{"compound": "Mo2Tc", "space_group": "I4/mmm", "system": "(116) surface", "method": "r2SCAN+rVV10", "WF [eV]": 4.27}
{"compound": "zirconium silicate", "space_group": "#141", "method": "PBEsol", "net magnetic moment μ [μB/atom]": 0.00}
{"compound": "Tl2PdAs4Se8", "space_group": "P-1", "method": "r2SCAN+rVV10", "average volume per atom [Å³ per atom]": 26.7}
{"compound": "CoAl4Si", "space_group": "I4/mcm", "system": "spin-orbit: if heavy", "method": "r²SCAN", "ω_log (r2SCAN, with any SOC correction) [meV]": 22.0, "clean-limit λL (r2SCAN, SOC-corrected where applicable) [nm]": 58, "clean-limit coherence length (r2SCAN, with any SOC correction) [nm]": 237, "spread of the SC gap Δ(k) over the FS (r2SCAN, incl. any SOC correction) [%]": 43, "product λ⟨ω²⟩ of EPC constant and mean square phonon frequency in r2SCAN, with any SOC correction [meV²]": 379}
{"compound": "Ag3PS4", "space_group": "Pmn21", "method": "r²SCAN", "net magnetic moment μ [μB/atom]": 0.00}
{"compound": "MgIn₃N₄", "space_group": "#215", "method": "r²SCAN", "crystal density [g/cm^3]": 5.88, "E_compound − E_competing phases [meV atom⁻¹]": 196, "cohesive energy (E_coh) [eV atom⁻¹]": 3.58, "DOS at EF [per eV per atom]": 0.51}
{"compound": "Mg3Ta3W2Au4", "space_group": "P4/mmm", "method": "r²SCAN", "bulk modulus B [GPa]": 138}
{"compound": "Sc₁₂Ti₅N₁₈", "space_group": "#2", "method": "r2SCAN, from the Fermi surface", "mean intraband plasma frequency [eV]": 2.89}
{"compound": "RaCu₂O₄", "space_group": "#128", "method": "r2SCAN+U", "four-phonon scattering fraction for heat-carrying modes at 300 K from the Boltzmann transport equation with r2SCAN+U [%]": 15.6}
{"compound": "Cu₂ZnTiS₄", "space_group": "#121", "method": "HSEsol", "average volume per atom [Å³ per atom]": 18.5}
{"compound": "iron diboride", "space_group": "#59", "method": "PBEsol", "formation enthalpy [eV atom⁻¹]": -0.33}
{"compound": "GaSi2AsTe6", "space_group": "R3", "method": "HSE06", "theoretical band gap [eV]": 0.83}